Calculated properties

Within LDA, Mg2CuAlSe4 (space group I-42m) is found to have a mean electron effective mass of 0.15 electron masses.